DFT results

Crystal, Space group, Case, Method, Remark, Result
an isolated pair of neutral Al and K atoms, -, "lowest electronic state found, classical scattering by the repulsive part of the potential, by centre-of-mass energy", scalar-relativistic LDA, not checked against measurements, transport cross section at 100 eV 3.31 Å²; transport cross section at 300 eV 1.70 Å²; transport cross section at 1000 eV 0.744 Å²; transport cross section at 3000 eV 0.314 Å²
hydroxylated monoclinic ZrO2(-111) (bridging OH density 4.5 nm⁻²), -, "band of the bend of OH bonded to two Zr (the higher in wavenumber of 2 such; 2 modes per cell) at the reacting site after the step O-H* + HfCl4 → O-HfCl3* + HCl, 1.3 nm² cell", GGA-PBEsol, not checked against measurements; the product may have lower forms, absolute IR intensity A per cell (E-field perpendicular to the surface) 3.0 km/mol
gaseous tris(acetylacetonato)aluminium (Al(acac)3), -, "C atom (bonded to H and 2 C; one of 3 alike), isolated molecule", HSE06 ΔSCF on r²SCAN+rVV10 geometries, "its lab check passed, but lacked some of these elements", C 1s core-electron binding energy (CEBE) relative to vacuum after calibration to a single measured line 289.32 eV; carbon 1s core-electron binding energy shift (ΔCEBE) from C bonded to 4 H in gaseous CH4 -1.52 eV
wurtzite AlN with 16.7% Sc on the cation sublattice, -, "(0001) film at +1% biaxial strain, one quasi-random Al40Sc8N48 cell, uniform polarization reversal through the layered hexagonal structure", GGA-PBEsol, the same calculation in r2SCAN+rVV10 missed its lab check; real films switch at far lower fields, "ideal coercive field from the steepest point of the switching energy profile, forward 22.8 MV/cm; theoretical intrinsic coercivity from the steepest slope of the polarization-reversal path, backward 22.8 MV/cm"
"amorphous quaternary In-Ga-Zn-O oxide, In:Ga:Zn = 2:1:2 by atom count", -, -, r2SCAN meta-GGA, a learned potential made the glass, percentage of O atoms with coordination number 3 37 %; percentage of O atoms with coordination number 4 62 %; percentage of O atoms with coordination number 5 1 %
amorphous phase of In-Ga-Zn-O with 2:3:1 cation stoichiometry, -, "Ga atom (bonded to 4 O; 3.60 Å from the defect) at an O vacancy holding one H (charge +1; as H on metal; the missing O was bonded to 1 In and 2 Ga; nearest metals Ga at 1.7 Å, In at 2.0 Å, Ga at 2.8 Å, Ga at 2.9 Å and Ga at 3.3 Å)", r2SCAN meta-GGA, such values missed their lab check; a learned potential made the glass, C_Q(⁷¹Ga) 21.6 MHz; η_Q 0.69
CH4 adsorbed on the Co(0001) surface, -, -, rev-vdW-DF2, -, change in zero-point energy upon adsorption 0.02 eV; q_Bader(ads) -0.02 e; work function shift on adsorption at 1 adsorbate per 0.85 nm² -0.11 eV; highest harmonic vibrational frequency of the adsorbate 3051 1/cm
GaN, P63mc, "glide by [0001] on the (10-10) slip plane, between atomic planes 1.84 Å apart", HSE06 on r²SCAN geometries, "not checked against measurements; a relaxation didn't converge; the crystal came apart on this path, so it's no barrier to slip", unstable SFE with out-of-plane relaxation only 4253 mJ/m²